Crystal, Case, Method, Remark, IR intensity per cell summed over both in-plane directions [km/mol]
hydroxylated (101) face of α-cristobalite SiO2 with 4.9 OH nm⁻² present as single silanols, "band of the torsion of OH bonded to Hf (one mode per cell) at the reacting site after the step Hf-O-H* + Ti(OMe)4 → Hf-O-Ti(OMe)3* + MeOH (earlier: HfCl4 binds at O-H and loses Cl as HCl, then H2O replaces the grafted group's Cl with OH, releasing HCl (three times)), A_cell = 1.6 nm²", DFT (PBEsol), "not checked against measurements; the product may have lower forms; less sure, as it couples to atoms that were held; rough, from few k-points", 9.8
"Si(100)-(2×1):H,NH2 (one of each per dimer, NH2 at the same end of every dimer in a row)", "band of the scissor of NH2 bonded to Hf and Si (one mode per cell) at the reacting site after the step N-H* + Hf(NEtMe)4 → N-Hf(NEtMe)3* + HNEtMe, A_cell = 1.2 nm²", DFT (PBEsol), "not checked against measurements; the product may have lower forms; rough, from few k-points", 52
"NH2/NH-terminated β-Si3N4(0001) (6.0 NH2 nm⁻², 6.0 NH nm⁻²)", "band of the twist of NH2 bonded to Hf and Si (the lower in wavenumber of 2 such; one mode per cell) at the reacting site after the step N-HfCl(NH2)2* + NH3 → N-Hf(NH2)3* + HCl (earlier: HfCl4 binds at N-H and loses Cl as HCl, then NH3 replaces the grafted group's Cl with NH2, releasing HCl (twice)), A_cell = 1.5 nm²", DFT (PBEsol), "not checked against measurements; the product may have lower forms; rough, from few k-points", 170